First-principles data

compound & space group & system & functional & remark & result & lab value \\
\hline
monoclinic Be4S3Te & Pm & - & LDA & - & average electron effective mass 0.39 m0 & - \\
tetragonal GaInLi2Se4 & I-4 & - & PET-OMat-S+D3(BJ) (machine-learned potential) & - & C44 23.56 GPa; Poisson's ratio νH in the Hill approximation 0.317; polycrystalline P-wave velocity 3.670 km s⁻¹; shear sound speed (polycrystalline) 1.900 km s⁻¹; Debye temperature from elastic wave velocities 219.0 K & - \\
tetragonal K3RbS2 & P-4m2 & - & PET-OMAD-S (machine-learned potential) & - & lowest zone-center optical phonon frequency (negative if imaginary) 63.42 cm-1; Tr(κL)/3 at 300 K 1.661 W m-1 K-1; in-plane (⊥ c) lattice thermal conductivity at 300 K 1.749 W m-1 K-1; κL along the c axis at 300 K 1.486 W m-1 K-1; mean phonon thermal conductivity κph at 300 K, excluding phonon-isotope scattering 1.665 W m-1 K-1 & - \\
orthorhombic Ga4Pt2ScSr & Amm2 & - & GGA-PBEsol & - & resistivity ρ at 300 K 42.2 micro-ohm cm & - \\
Zn2SiO4 & I-42d & - & revTPSS & - & calculated Eg 2.83 eV & Zn2SiO4 (willemite, R-3): band gap = 5.4 eV \\
tetragonal Co2GdGe2 & I4/mmm & - & SOGGA & not the ground state & average DOS within approximately ±0.2 eV of the Fermi level 0.680 states/eV per atom; spin polarization near the Fermi level 9.01 %; maximum site-projected spin moment 6.802 μB & - \\
orthorhombic BiCs2Li4Sb & Pmm2 & - & GGA-PBEsol & doubtful & average electronic part of the relative permittivity 7.101; directionally averaged long-wavelength refractive index 2.665 & - \\
trigonal AgIn3La2 & P3m1 & at 1.5 GPa & GGA-PBEsol & - & average DOS within approximately ±0.2 eV of the Fermi level 0.311 states/eV per atom & - \\
trigonal Ba2CaNb2O9Sr & P-3m1 & - & HSE06 & - & calculated Eg 4.50 eV & - \\
tetragonal BiCsF4 & P4/mmm & - & LDA & - & mean atomic volume 17.8 Å^3/atom & - \\
monoclinic BrIIn2Se2 & Cm & same cell size and shape as In2Te2BrI & SCAN+rVV10 & - & calculated Eg 1.68 eV & - \\
MgFeO4 & Pnc2 & - & TM & - & maximum site-projected spin moment 2.004 μB & - \\
CdMgSTe & Pmm2 & -2.25% biaxial strain in the (100) plane & r²SCAN & - & E(ε) − E(0) 6.923 meV per atom; avg. in-plane stress (+ = tension) -1.692 GPa & - \\
hexagonal AsCa3Na3Sb2 & P-62m & - & rVV10 & - & average electron effective mass 0.14 m0 & - \\
TaW2 & Fd-3m & - & TPSS & - & calculated Eg 0.00 eV & - \\
rhombohedral AlBaZn2 & R-3m & - & GGA-PBEsol & - & resistivity ρ at 300 K 37.7 micro-ohm cm & - \\